At the PBE+D3(BJ) level, CdZnSiO4 [Imma] (remark: doubtful: it includes the strain energy of another functional's geometry) shows a formation energy per atom of -1.83 eV/atom.
According to DFT (LDA), BiSbMnFeO6 [R3] (remark: doubtful: it includes the strain energy of another functional's geometry) has a formation energy per atom of -1.49 eV/atom.
At the MACE-MPA-0 (machine-learned potential) level, VW2Si6 [C2/m] shows a formation energy per atom of -0.40 eV/atom.
At the DFT-PBE level, SnPbGe2Si20 [P1] (remark: doubtful: it includes the strain energy of another functional's geometry) shows a formation energy per atom of 0.09 eV/atom.
At the PET-OMat-S (machine-learned potential) level, AlWMo [I4mm] shows a formation energy per atom of -0.08 eV/atom.
According to DFT (LDA), a 2D sheet of orthorhombic thallium monoiodide (layer count 1) has a formation energy per atom of -0.81 eV/atom.
According to SevenNet-0 (machine-learned potential), PbSnO2 [P21/m] (remark: doubtful: it includes the strain energy of another functional's geometry) has a formation energy per atom of -1.26 eV/atom.
At the r²SCAN+rVV10 level, Ga3AlO6 [R3] shows a formation energy per atom of -2.44 eV/atom.
According to DFT (LDA), BaZn2As2 [Pnma] has a formation energy per atom of -0.69 eV/atom.
At the PBE+D3 level, Ga2TeSe [P3m1] (remark: doubtful: it includes the strain energy of another functional's geometry) shows a formation energy per atom of -0.45 eV/atom.
According to LAK, HfGe2SiO8 [Cmmm] (remark: doubtful: it includes the strain energy of another functional's geometry) has a formation energy per atom of -2.56 eV/atom.
According to DFT (r2SCAN), Te2MoO9 [P-3m1] (remark: doubtful: it includes the strain energy of another functional's geometry) has a formation energy per atom of -1.26 eV/atom.
At the DFT (r2SCAN) level, Ba4Zr2SnPbO12 [I4/mmm] (remark: doubtful: it includes the strain energy of another functional's geometry) shows a formation energy per atom of -2.96 eV/atom.
At the DFT (LDA) level, AuInSe2 [R3m] (remark: doubtful: it includes the strain energy of another functional's geometry) shows a formation energy per atom of -0.21 eV/atom.
According to rSCAN, orthorhombic iron ditelluride (remark: doubtful: it includes the strain energy of another functional's geometry) has a formation energy per atom of -0.08 eV/atom. Experimentally, it has a formation enthalpy of -17.2 kcal/mol (298 K).
According to SevenNet-0 (machine-learned potential), MgZnF4 [Cmmm] has a formation energy per atom of -2.89 eV/atom.
At the PBE+D3(BJ) level, a 2D sheet of Hf3S5Se [R3] (layer count 1) shows a formation energy per atom of -1.54 eV/atom.
According to PBE+D3, MgZn3Cd2O6 [Cm] has a formation energy per atom of -1.49 eV/atom.
At the DFT-PBE level, SnSiC2 [P3m1] shows a formation energy per atom of 0.42 eV/atom.
According to DFT-PBE, Cs6ZnSe4 [P63mc] has a formation energy per atom of -1.06 eV/atom.
At the DFT-PBE level, In2Al5PAs6 [Cm] shows a formation energy per atom of -0.42 eV/atom.
At the SevenNet-l3i5+D3(BJ) (machine-learned potential) level, Sc2InGaO6 [R3] shows a formation energy per atom of -2.66 eV/atom.
According to MS2, GeSn3O8 [R3m] (remark: doubtful: it includes the strain energy of another functional's geometry) has a formation energy per atom of -1.29 eV/atom.
At the DFT-PBEsol level, Cu4I3Br [P-43m] shows a formation energy per atom of -0.28 eV/atom.